DFT results

HSE06 on r2SCAN geometries predicts that an O atom (bonded to 2 In and 2 Zn; 3.20 Å from the defect) at interstitial H (charge -1; as a hydroxyl; nearest metals Zn at 2.4 Å, In at 2.5 Å, Zn at 2.6 Å, In at 2.7 Å and Zn at 2.7 Å) in amorphous indium zinc oxide with an atomic In:Zn ratio of 1:2 (remark: such values missed their lab check; a learned potential made the glass; it may ionize in a larger cell; metals trap two of the electrons, and in HSE06 such forms are almost never as stable as charge +1) has an electric quadrupole coupling constant C_Q of the O-17 nucleus of 2.55 MHz.
HSE06 on r2SCAN geometries predicts that an O atom (bonded to 2 Ga and 1 Zn; 2.79 Å from the defect) at an O vacancy (charge 0; the missing O was bonded to 3 Ga and 1 Zn; nearest metals Ga at 1.4 Å, Ga at 1.8 Å, Zn at 2.6 Å, Ga at 2.8 Å and Ga at 3.5 Å) in amorphous gallium zinc oxide with an atomic Ga:Zn ratio of 5:1 (remark: such values missed their lab check; a learned potential made the glass; includes a lasting rearrangement of the glass) has an electric quadrupole coupling constant C_Q of the O-17 nucleus of 5.99 MHz.
DFT-r2SCAN predicts that an O atom (bonded to 1 In, 2 Ga and 1 Zn at 1.98 to 2.22 Å) in amorphous In-Ga-Zn oxide (In:Ga:Zn = 1:4:1) (defect-free, quenched sample 4) (remark: such values missed their lab check; a learned potential made the glass) has an electric quadrupole coupling constant C_Q of the O-17 nucleus of 3.29 MHz and an electric field gradient asymmetry parameter of 0.67.
DFT-r2SCAN predicts that an O atom (bonded to 1 In, 1 Ga and 1 Zn at 1.82 to 2.05 Å) in amorphous In-Ga-Zn oxide (In:Ga:Zn = 3:2:1) (defect-free, quenched sample 6) (remark: such values missed their lab check; a learned potential made the glass) has an electric quadrupole coupling constant C_Q of the O-17 nucleus of 3.20 MHz and an electric field gradient asymmetry parameter of 0.50.